| Compound | Case | Functional | Remark | Result |
|---|---|---|---|---|
| amorphous SiO2 with 4.1 OH per nm² | reaction [C2H3O2]* + MoO2Cl2 → Cl* + [C2H3O2]MoO2Cl at a full inhibitor layer of acetic acid (bound by AcOH + OH* → C2H3O2* + H2O; 3.4 per nm²), less one molecule per cell,, 1.45 nm² cell | HSE06-D3(BJ)//r2SCAN+rVV10 | not checked against measurements; one patch of a glass that a learned potential made; the slab has a lower form | energy of the transition state with respect to the separated reactants 0.66 eV; transition-state energy relative to the adsorbed state 1.52 eV; ΔE, separated reactants → adsorbed products -0.74 eV; ΔEr for non-interacting reactants going to non-interacting products 0.32 eV |
| a-InGaZnO4 at a low density of 5.24 g/cm³ | O atom (bonded to 2 In and 2 Ga; 2.97 Å from the defect) at an O vacancy holding one H (charge +1; as H on metal; the missing O was bonded to 2 Ga and 1 Zn; nearest metals Ga at 1.9 Å, Zn at 2.7 Å, Ga at 3.1 Å, Zn at 3.2 Å and Ga at 3.3 Å) | HSE06 on r2SCAN geometries | such values missed their lab check; a learned potential made the glass | ¹⁷O quadrupolar coupling constant C_Q 2.68 MHz |
| In-Ga-Zn oxide (amorphous, 1:1:4 metal atomic ratio) | Zn atom (bonded to 4 O; 3.84 Å from the defect) at an O vacancy holding one H (charge +1; as H on metal; the missing O was bonded to 1 In, 1 Ga and 1 Zn; nearest metals In at 1.8 Å, Zn at 2.5 Å, Ga at 2.6 Å, In at 3.2 Å and Zn at 3.4 Å) | DFT-r2SCAN | not checked against measurements; a learned potential made the glass; without the cell's charged background, about 0.2 eV higher per unit of positive charge; with the core hole its sign may differ | initial-state zinc 1s core-electron binding energy minus its mean value in the film without defects -0.13 eV; initial-state ΔBE(Zn 1s) vs. the same atom without the defect -0.24 eV |
| diamond cubic elemental silicon | Pt-F pair (Pt_Si–F_i), charge 0, C1 but nearly Cs symmetry | DFT-r2SCAN | - | smallest bond length r(F–Si) at the defect centre (64-site cell, one-point Brillouin-zone sampling) 1.719 Å; net spin magnetic moment 1 Bohr magnetons |
| reaction Ru(acac)2(CO)2* + H* → Ru(acac)(CO)2* + Hacac* on Ru(0001) | Hacac: acetylacetone (enol), acac: acetylacetonate | r2SCAN+rVV10//rev-vdW-DF2 | this method puts whole depositions too far uphill | reaction energy E_rxn, non-interacting separate adsorbates -1.00 eV |
| a-HfO2 with a surface OH coverage of 6.7 per nm² | reaction O-H* + Hf(OtBu)4 → O-Hf(OtBu)3* + tBuOH (Hf(OtBu)4 = tetrakis(tert-butoxo)hafnium) at a full inhibitor layer of aniline (bound by aniline + OH* → C6H6N* + H2O; 4.2 per nm²), less one molecule per cell,, 1.19 nm² cell | optB88-vdW//r2SCAN+rVV10 | not checked against measurements; a surface atom is drawn up, over an unknown barrier; an unconfirmed saddle; crowded by its periodic images; one patch of a glass that a learned potential made | transition-state energy relative to the adsorbed state 1.42 eV |
| HfF4 adsorbed on Mo(110), with half a layer of O in threefold hollows (2×1) | coverage 0.89 per nm², intact | vdW-DF2 | - | shortest adsorbate–surface Hf–O distance 2.31 Å |
| F occupying the oxygen site in amorphous 1:2:1 In-Ga-Zn oxide | at an O site originally bonded to Ga at 1.83 Å, Zn at 1.91 Å, Ga at 1.97 Å, Fermi level at the conduction band minimum, against ½F2 and ½O2 | DFT-HSE06 | a learned potential made the glass; not checked against measurements; one site in one model; may include the glass's own relaxation; the ion has left its site, so it's more like an interstitial near a neutral vacancy | defect formation energy, q = -1 0.36 eV |